Computed values

r²SCAN+rVV10 predicts that monolayer HfSe2 on ZrN(100) has a unrelaxed work of separation of 1.48 J/m², a spacing of 2.82 Å, a work function of the contact of 2.20 eV and a change of vacuum level on adding the sheet of 2.54 eV. r²SCAN+rVV10 predicts that single-layer ZrS2 contacted by HfN(100) (remark: the sheet didn't stay whole) has a unrelaxed work of separation of 2.17 J/m², a spacing of 2.59 Å, a work function of the contact of 2.24 eV and a change of vacuum level on adding the sheet of 2.95 eV. r²SCAN+rVV10 predicts that single-layer GeSe contacted by Ag(100) has a unrelaxed work of separation of 0.912 J/m², a spacing of 2.65 Å, a work function of the contact of 4.27 eV and a change of vacuum level on adding the sheet of -0.0804 eV. r²SCAN+rVV10 gives single-layer WSi2N4 contacted by V(100) a unrelaxed work of separation of 1.04 J/m², a spacing of 2.26 Å, a work function of the contact of 3.93 eV and a change of vacuum level on adding the sheet of -0.845 eV.